| compound | space group | functional | remark | energy relative to the composition-weighted average of HfS2 and HfSe2 in their P-3m1 forms [meV per atom] |
|---|---|---|---|---|
| Hf2SeS3 | P-3m1 | MS0 | doubtful: it includes the strain energy of another functional's geometry | 2.321 |
| HfSeS | P2/m | r²SCANh | doubtful: it includes the strain energy of another functional's geometry | 3.363 |